[r²SCAN+rVV10] Ir1 La1 Sb1 (I41md): quadrupole coupling size (Ir) = 702 MHz, highest NQR line (Ir) = 358 MHz
[r²SCAN+rVV10 with HSE06 band edges] Pbca PdSe2(001) on I41/amd BaCu2O2(001): conduction offset (film less substrate) = -1.37 eV
[r2SCAN meta-GGA] Ir1 Rh1 Y1 Zr1 (P4mm): field gradient Vzz (Ir) = -2.02 ×10²¹ V/m², field gradient's asymmetry (Ir) = 0.00, quadrupole coupling size (Ir) = 39.8 MHz, highest NQR line (Ir) = 19.9 MHz
[r²SCAN with HSE06 band edges] monoclinic zirconia, tantalum substitutional on zirconium: zero phonon line (hole capture at charge 0) = 4.33 eV
[HSE06 hybrid DFT] Cu2 Mo1 O4 (Fddd), vacant oxygen site: transition level above valence band (+2/+1) = 0.31 eV, transition level below conduction band (+2/+1) = 2.23 eV, transition level above valence band (+1/0) = 0.47 eV, transition level below conduction band (+1/0) = 2.07 eV
[GW (G0W0@r²SCAN)] ordered CuIn0.5Ga0.5Se2 (I-4): calculated band gap = 0.9 eV
[r2SCAN meta-GGA] Mg2Ir2Ge (C2/c): quadrupole coupling size (Ir) = 568 MHz, highest NQR line (Ir) = 289 MHz
[r²SCAN+U] B2 Eu1 Se4 (I422): Curie Weiss temperature = -3.4 K
[r2SCAN meta-GGA] O6 Sn1 Sr1 W1 (P-31c): electron polaron mass = 2.2 m_e
[r²SCAN with spin–orbit coupling] C19H11Cl2MnN3 (P-1): orbital moments (spins along [1 0.24 0.97], Mn) = 0.003 μB, orbital moments (spins along [0.04 1 0.09], Mn) = 0.003 μB
[r2SCAN meta-GGA] Ba1 Fe1 N2 (Cmce) (remark: The state that began with all its spins parallel has moments of quite other sizes, and lies 163 meV per spin above this order in r2SCAN, which is far more than in the model. So its spins don't follow the model, and none of these values can be relied on): Curie Weiss temperature = -222 K
[r2SCAN meta-GGA] Au2 Ce3 Ru2 Si4 (Immm): field gradient Vzz (Au) = 38.6 ×10²¹ V/m², field gradient's asymmetry (Au) = 0.15
[r²SCAN+rVV10] As1 Hg1 P1 (C2): vibrational entropy (50 K) = 29.7 J/(mol K), vibrational entropy (100 K) = 58.8 J/(mol K), vibrational entropy (200 K) = 99.6 J/(mol K), vibrational entropy (298 K) = 126.6 J/(mol K), vibrational entropy (600 K) = 177.0 J/(mol K), vibrational entropy (1000 K) = 214.8 J/(mol K)
[HSE06 hybrid DFT] (AsxSb1−x)2Te3 (x = 0.6335) (R-3m), substitutionally disordered alloy: calculated least direct gap = 0.62 eV, calculated gap bowing = 0.21 eV
[r²SCAN+rVV10] ZnSnP2(110) [I-42d] grown on SiGe(110) [F-43m] (remark: not checked against measurements): valence offset (film less substrate) = -0.52 eV, conduction offset (film less substrate) = 0.08 eV
[r2SCAN meta-GGA] S6 V2 W1 (C2/m): Curie Weiss temperature = 6.8 K, slowest magnon speed = 10 km/s